DFT results

With r2SCAN meta-GGA, we obtain for monoclinic ordered Ge₂.₅Si₂.₅C (No. 8) (+2.4% strain applied along the [010] axis) a volume of 17.8 Å³ per atom.

Calculations on monoclinic ClFeS (No. 12) with rev-vdW-DF2 yield a volume of 17.4 Å³ per atom.

With mBJ, we obtain for rhombohedral Be₃S₅Se₂Zn₄ (No. 160) a calculated smallest direct gap of 3.960 eV.

Calculations on orthorhombic Al₂FeV (No. 66) with GGA-PBEsol yield a volume of 13.1 Å³ per atom.

Calculations on monoclinic Ag₂F₂SeSr₂Te (No. 8) with GGA-PBEsol yield a mean electron mass of 0.23 electron masses.

With rev-vdW-DF2, we obtain for VZrS2Se2 (P-3m1) (at 3 GPa) (remark: doubtful: the average over energy may be far from the value at the Fermi level itself, and can even change the other way) a density of states within about 0.2 eV of the Fermi level of 0.377 states/eV per atom and a spin polarisation near the Fermi level of 24.82 %.

Calculations on InNZr₂ MAX phase ((0001) plane strained biaxially by +1.6%, remaining dimensions unchanged) with r2SCAN meta-GGA yield a density of states within about 0.2 eV of the Fermi level of 0.426 states/eV per atom, an energy relative to the unstrained cell of 8.559 meV/atom and a mean in-plane stress, positive in tension of 4.810 GPa.

Calculations on orthorhombic Cd₂PbSnTe₄ (No. 47) with r2SCAN meta-GGA yield an energy of formation of -0.38 eV per atom.

With GGA-PBEsol, we obtain for tetragonal AgAs₃Ca₂Ni₄ (No. 115) a lowest optical phonon at the zone centre (negative if imaginary) of 60.57 cm⁻¹.

With SCAN+rVV10, we obtain for monoclinic Ca₄O₅S₃Sn₂ (No. 6) ((001) biaxial strain, ε = -0.5%) a calculated smallest direct gap of 1.190 eV.

With DFT-LDA, we obtain for FeI3 (C2/m) a net moment of 1.07 μB per atom.

With GGA-PBEsol, we obtain for tetragonal AlLiSe₂ (No. 122) a shear modulus (Hill average) of 16.98 GPa, a Young's modulus (Hill average) of 44.55 GPa, an elastic constant C11 of 55.80 GPa, an elastic constant C12 of 25.87 GPa and an elastic constant C13 of 35.03 GPa.

Calculations on wurtz-stannite Cu₂GeSe₄Zn with DFT-LDA yield an energy of formation of -0.22 eV per atom.

Calculations on CdAl2C (P63/mmc) with MACE-MPA-0 (machine-learned potential) yield a shear modulus (Hill average) of 29.85 GPa, a Young's modulus (Hill average) of 80.41 GPa, an elastic constant C11 of 164.3 GPa, an elastic constant C12 of 71.82 GPa, an elastic constant C13 of 38.73 GPa and an elastic constant C33 of 163.4 GPa.

With r2SCAN meta-GGA, we obtain for trigonal CoCu₂Pt₂ (No. 164) (-1.2% strain applied along the [0001] axis) a volume of 13.2 Å³ per atom.

With HSE06 hybrid DFT, we obtain for rhombohedral AlB₅N₄P₂ (No. 146) a lattice constant a of 4.933 Å, a lattice constant c of 15.11 Å, a density of 3.114 g/cm³, a mean distance to the nearest neighbour of 1.621 Å, a shortest distance from B to its first shell of neighbours of 1.471 Å and a longest distance from B to its first shell of neighbours of 1.697 Å.

Calculations on Mo2Cu3Ni3 (P-6m2) with PET-OMat-S (machine-learned potential) yield a volume of 12.4 Å³ per atom.

With r2SCAN+D3(BJ), we obtain for trigonal As₂Te (No. 164) (+1.5% strain applied along the [11̄00] axis) a mean transverse strain of -0.591 %.

With rev-vdW-DF2, we obtain for tetragonal Cl (No. 139) a density of 2.618 g/cm³, a mean distance to the nearest neighbour of 2.612 Å, a lattice constant a of 2.612 Å and a mean distance from the Cl site to its 4 nearest neighbours of 2.612 Å. Experimentally, Cl2 (solid, Cmce) has a density of 2.03 g/cm³ (solid state).

Calculations on monoclinic Hg₂Pb₄Se₃Te₃ (No. 8) (P = 1.5 GPa) with CHGNet 0.3.0 (machine-learned potential) yield a volume of 31.0 Å³ per atom.

Calculations on monoclinic B₂Co₅ (No. 15) with PBEsol+DMFT yield a largest lasting moment of a d shell in the paramagnet of 0.514 μB, a largest instantaneous moment of a d shell of 1.517 μB and a mass enhancement of the quasiparticles of 1.802.

With MACE-MPA-0 (machine-learned potential), we obtain for monoclinic Ge₂LaRu (No. 11) a bulk modulus of 102 GPa.

Calculations on LaNd2SnO (P4/mmm) (+2% biaxial strain in the (001) plane) with HSE06 hybrid DFT (remark: doubtful: the run may have ended in a false, metastable or unconverged electronic or spin state) yield a net moment of 1.59 μB per atom.

With HSE06 hybrid DFT, we obtain for Cu4In2Al2S6TeSe (P1) (at 0.5 GPa) a lattice constant a of 6.746 Å, a lattice constant b of 6.809 Å, a lattice constant c of 7.854 Å, a density of 4.559 g/cm³, a mean distance to the nearest neighbour of 2.338 Å and a shortest distance from S to its first shell of neighbours of 2.265 Å.